Calculated properties

Compound; Symmetry; Case; Method; Remark; Result
Sb3Al2N5; I-4m2; on the lattice of In3Al2N5; r2SCAN; -; "average nearest-neighbor distance ⟨dNN⟩ 1.980 Å; average distance from the Sb site to its 4 nearest neighbors 2.199 Å"
HfNb2; Cmmm; keeping the TaNb2 lattice; r2SCAN; -; "average nearest-neighbor distance ⟨dNN⟩ 2.783 Å; average distance from the Hf site to its 8 nearest neighbors 2.911 Å"
GeO6SiSn; P312; ε_biax = -4.5% in the (0001) plane, all other strains zero; r2SCAN; -; "average nearest-neighbor distance ⟨dNN⟩ 1.776 Å; shortest Sn–X distance (X in the first shell) 2.017 Å; longest Sn bond length in the first coordination shell 2.017 Å"
AgPtPd2; P4/mmm; on the lattice of MgPtPd2; r2SCAN; -; "average nearest-neighbor distance ⟨dNN⟩ 2.772 Å; average distance from the Ag site to its 12 nearest neighbors 2.780 Å"
As4B2Ga3N; R3m; keeping the Ga3B2NP4 lattice; r2SCAN; -; average nearest-neighbor distance ⟨dNN⟩ 2.027 Å
Br2La; R3m; ε_biax = +2.4% in the (0001) plane, all other strains zero; r²SCAN+D3(BJ); -; "average nearest-neighbor distance ⟨dNN⟩ 3.065 Å; shortest Br–X distance (X in the first shell) 3.065 Å; longest Br bond length in the first coordination shell 3.065 Å"
Ba2IrNiO6; I4/mmm; on the lattice of Sr2IrNiO6; PBEsol; -; "average nearest-neighbor distance ⟨dNN⟩ 2.088 Å; average distance from the Ba site to its 12 nearest neighbors 2.755 Å"
Bi3Sr2; Immm; keeping the Ba2Bi3 lattice; PBEsol; -; "average nearest-neighbor distance ⟨dNN⟩ 3.393 Å; average distance from the Sr site to its 8 nearest neighbors 3.646 Å"
AuMgRbSe2; Cmme; keeping the RbMgAuTe2 lattice; r2SCAN; -; "average nearest-neighbor distance ⟨dNN⟩ 2.776 Å; average distance from the Se site to its 3 nearest neighbors 2.585 Å"
ordered SnSe0.25Te0.75; P4/mmm; keeping the Pb4SeTe3 lattice; r2SCAN; -; "average nearest-neighbor distance ⟨dNN⟩ 3.174 Å; average distance from the Sn site to its 6 nearest neighbors 3.228 Å"
C2GeSi2Sn; P3m1; +1.8% shear deformation between [1-100] and [11-20]; r2SCAN; -; "average nearest-neighbor distance ⟨dNN⟩ 2.053 Å; shortest Sn–X distance (X in the first shell) 2.158 Å; longest Sn bond length in the first coordination shell 2.219 Å"
Al2B5N6P; R3m; +3% biaxial strain in the (0001) plane, other dimensions held; r2SCAN; -; "average nearest-neighbor distance ⟨dNN⟩ 1.650 Å; shortest P–X distance (X in the first shell) 1.856 Å; longest P bond length in the first coordination shell 1.966 Å"
Cd2MgSe2Te; Cm; keeping the MgZn2Se2Te lattice; r2SCAN; -; "average nearest-neighbor distance ⟨dNN⟩ 2.511 Å; average distance from the Cd site to its 4 nearest neighbors 2.602 Å"
SrSF6; C2; on the lattice of BaSF6; PBEsol; doubtful; average nearest-neighbor distance ⟨dNN⟩ 1.932 Å
beta-O7Si2Y2; C2/m; ε_biax = +1.5% in the (100) plane, all other strains zero; r2SCAN; -; "average nearest-neighbor distance ⟨dNN⟩ 1.753 Å; shortest O–X distance (X in the first shell) 1.633 Å; longest O bond length in the first coordination shell 1.642 Å"
BePbSb2; I-42d; ε_biax = +2% in the (100) plane, all other strains zero; r2SCAN; -; "average nearest-neighbor distance ⟨dNN⟩ 2.614 Å; shortest Sb–X distance (X in the first shell) 2.502 Å; longest Sb bond length in the first coordination shell 2.504 Å"
GeHfO7SiSn; P1; under uniaxial strain of -3.6% in the [001] direction, other dimensions fixed; r2SCAN; -; "average nearest-neighbor distance ⟨dNN⟩ 1.756 Å; shortest O–X distance (X in the first shell) 1.624 Å; longest O bond length in the first coordination shell 1.766 Å"
CGe2SnTi2; I-4m2; keeping the SnSi2CGe2 lattice; PBEsol; -; "average nearest-neighbor distance ⟨dNN⟩ 2.245 Å; average distance from the Ti site to its 2 nearest neighbors 1.977 Å"
O8Te2W; P-3m1; -; r²SCAN+rVV10; doubtful; "average nearest-neighbor distance ⟨dNN⟩ 1.884 Å; cell parameter along the c axis 4.306 Å"
ordered Sn0.6Si0.4; Imm2; under uniaxial strain of +1% in the [010] direction, other dimensions fixed; r2SCAN; -; "average nearest-neighbor distance ⟨dNN⟩ 2.612 Å; shortest Si–X distance (X in the first shell) 2.482 Å; longest Si bond length in the first coordination shell 2.640 Å"
Ga2S2Te; I41md; -; r2SCAN; doubtful: two programs disagree under PBEsol; average nearest-neighbor distance ⟨dNN⟩ 2.349 Å
BiI6Li2Na; R3; ε_biax = +3% in the (0001) plane, all other strains zero; r2SCAN; -; "average nearest-neighbor distance ⟨dNN⟩ 3.044 Å; shortest I–X distance (X in the first shell) 2.961 Å; longest I bond length in the first coordination shell 3.356 Å"
Bi2BrLaO4; P4/mmm; under uniaxial strain of +1.6% in the [100] direction, other dimensions fixed; r2SCAN; -; "average nearest-neighbor distance ⟨dNN⟩ 2.451 Å; shortest Bi–X distance (X in the first shell) 2.253 Å; longest Bi bond length in the first coordination shell 2.270 Å"
Br8CaRa2Sr; C2/m; under uniaxial strain of +3% in the [010] direction, other dimensions fixed; r2SCAN; -; "average nearest-neighbor distance ⟨dNN⟩ 3.182 Å; shortest Sr–X distance (X in the first shell) 3.139 Å; longest Sr bond length in the first coordination shell 3.347 Å"